DFT results

TaIn [P2_13]
functional: HSE06 hybrid DFT
density of states within about 0.2 eV of the Fermi level: 0.651 states/eV per atom

TiAgSn [P6_3/mmc]
functional: WC
density of states within about 0.2 eV of the Fermi level: 0.843 states/eV per atom

CaAgIn [I4/mmm], lattice parameters set to CaMgIn values
functional: DFT (PBEsol)
density of states within about 0.2 eV of the Fermi level: 0.603 states/eV per atom
Drude plasma energy (mean over directions): 4.892 eV
Drude plasma energy (in the basal plane): 5.421 eV
Drude plasma energy (along c): 3.607 eV
resistivity times mean free path, ρλ (mean over directions): 13.76 10⁻¹⁶ Ω m²
resistivity times mean free path, ρλ (in the basal plane): 11.81 10⁻¹⁶ Ω m²

Mg3Pt3Ge [R-3m], lattice parameters set to Mg3Rh3Ge values
functional: AM05
density of states within about 0.2 eV of the Fermi level: 0.372 states/eV per atom

ZnAgCu [I4mm]
functional: r2SCAN meta-GGA
density of states within about 0.2 eV of the Fermi level: 0.245 states/eV per atom
Drude plasma energy (mean over directions): 8.964 eV
Drude plasma energy (in the basal plane): 9.334 eV
Drude plasma energy (along c): 8.174 eV
resistivity times mean free path, ρλ (mean over directions): 8.016 10⁻¹⁶ Ω m²
resistivity times mean free path, ρλ (in the basal plane): 7.429 10⁻¹⁶ Ω m²

L12 MnNi3 [Pm-3m], -1% uniaxial strain along [110]
functional: MVS
density of states within about 0.2 eV of the Fermi level: 0.715 states/eV per atom
mean Fermi velocity: 3.563 10⁵ m/s
spin polarisation near the Fermi level: -56.24 %
largest spin moment on one atom: 3.556 μB
measured: unstrained MnNi3 (Pm-3m): ordered moment 3.2 μB (for Mn, ordered alloy)

Ti3MoRh2 [P4/mmm], lattice parameters set to Ti3MoCu2 values
functional: SG4
density of states within about 0.2 eV of the Fermi level: 0.698 states/eV per atom

PdCu3 [P6_3/mmc]
functional: DFT-LDA
density of states within about 0.2 eV of the Fermi level: 0.328 states/eV per atom
energy relative to the I4/mmm structure: -0.32 meV/atom

PtV2S4Se2 [C2/m]
functional: DFT-LDA
density of states within about 0.2 eV of the Fermi level: 0.239 states/eV per atom

Au4AgSn3 [Pmm2], +2% strain along [001], no Poisson relaxation
functional: TM
density of states within about 0.2 eV of the Fermi level: 0.401 states/eV per atom

Ru2CuNi [P4mm]
functional: SCAN
density of states within about 0.2 eV of the Fermi level: 1.028 states/eV per atom
mean Fermi velocity: 3.618 10⁵ m/s

germanium [I4/mmm]
functional: HSE06 hybrid DFT
density of states within about 0.2 eV of the Fermi level: 0.401 states/eV per atom
mean Fermi velocity: 18.21 10⁵ m/s

SrMn2Sb2 [P-3m1]
functional: PBEsol+SOC
remark: not the ground state
density of states within about 0.2 eV of the Fermi level: 1.205 states/eV per atom
largest spin moment on one atom: 3.203 μB
largest orbital moment on one atom, in size: 0.041 μB

TiTa2Si2 [P4/mbm]
functional: r²SCAN+rVV10
density of states within about 0.2 eV of the Fermi level: 0.248 states/eV per atom

Cu3AsO2Se2 [C2]
functional: DFT (PBEsol)
density of states within about 0.2 eV of the Fermi level: 0.565 states/eV per atom

ordered ZrS0.5Se0.5Te [P3m1], under uniaxial strain of +0.8% in the [11-20] direction
functional: r²SCAN+D3(BJ)
density of states within about 0.2 eV of the Fermi level: 0.375 states/eV per atom
energy relative to the unstrained cell: 0.422 meV/atom
uniaxial stress, positive in tension: 0.645 GPa

hexagonal vanadium disilicide, under uniaxial strain of +1.2% in the [11-20] direction
functional: WC
density of states within about 0.2 eV of the Fermi level: 0.574 states/eV per atom

Rb2AuF5 [P4/mmm], lattice parameters set to Rb2CuF5 values
functional: DFT (PBEsol)
density of states within about 0.2 eV of the Fermi level: 0.590 states/eV per atom

CaLaGaSi [Amm2]
functional: DFT (PBEsol)
density of states within about 0.2 eV of the Fermi level: 0.481 states/eV per atom
mean Fermi velocity: 3.027 10⁵ m/s
shear modulus (Hill average): 35.62 GPa
Young's modulus (Hill average): 88.51 GPa
Drude plasma energy (mean over directions): 2.221 eV
resistivity times mean free path, ρλ (mean over directions): 34.45 10⁻¹⁶ Ω m²

Sc3GaAl3Ge2 [P-62m]
functional: HSE06 hybrid DFT
density of states within about 0.2 eV of the Fermi level: 0.339 states/eV per atom

AgCuZn2 [P4/mmm]
functional: HLE17
density of states within about 0.2 eV of the Fermi level: 0.236 states/eV per atom
mean Fermi velocity: 12.64 10⁵ m/s

HfPd6Zn [P4/mmm], +1.5% (001) biaxial strain, out-of-plane dimension fixed
functional: r²SCAN+D3(BJ)-ATM
density of states within about 0.2 eV of the Fermi level: 0.741 states/eV per atom
energy relative to the unstrained cell: 7.863 meV/atom
mean in-plane stress, positive in tension: 5.347 GPa

Pt2Zn4AlSi [P-6m2]
functional: DFT (PBEsol)
density of states within about 0.2 eV of the Fermi level: 0.159 states/eV per atom
shear modulus (Hill average): 53.70 GPa
Young's modulus (Hill average): 143.3 GPa
elastic constant C11: 257.6 GPa
elastic constant C12: 147.4 GPa
elastic constant C13: 57.48 GPa

Y2Mn2CoCuGe4 [C222]
functional: r²SCAN+rVV10
density of states within about 0.2 eV of the Fermi level: 0.373 states/eV per atom
largest spin moment on one atom: 3.534 μB